First-principles data

We ran r2SCAN+rVV10 on a surface In atom (bonded to 4 O, and to N of the adsorbate; 1.1 Å below the adsorbate-free surface's top heavy atom) beside intact adsorbed Sn(NMe2)4 on bare amorphous InGaZnO4 (coverage 0.86 per nm²) (remark: one small patch, and a learned potential made the glass) and found that its shortest bond length In-O is 2.00 Å, its longest bond length In-O is 2.33 Å and its bond length In-N (to the adsorbate) is 2.20 Å.
We ran r2SCAN-D4/SMD//B3LYP-D4 on the aqueous reaction H2O2 + H16GeSi9 (SMILES [SiH2]1[SiH]2[SiH2][SiH]3[SiH2][SiH]1[SiH2][GeH]([SiH2]2)[SiH2]3) → H2O + H16GeOSi9 (SMILES [O]1[SiH2][SiH]2[SiH2][SiH]3[SiH2][SiH]([SiH2]2)[SiH2][GeH]1[SiH2]3) (undissociated molecules at 1 mol/L in pure water, no explicit solvent) (remark: checked against only a few measurements) and found that its Gibbs energy of reaction at 25 °C is -386.4 kJ/mol.